compound & system & method & remark & stable charge state at the VBM of amorphous InGaZnO4 [e] & stable charge state with the Fermi level at the conduction band minimum of a-InGaZnO4 [e] \\
\hline
oxygen-vacancy–nitrogen complex near the amorphous SiO2/amorphous InGaZnO4 interface (model no. 2) & 0.4 Å into the amorphous SiO2 from interface 1 & hybrid DFT (HSE06) & one site in one model; shallow levels aren't counted & 1 & -1 \\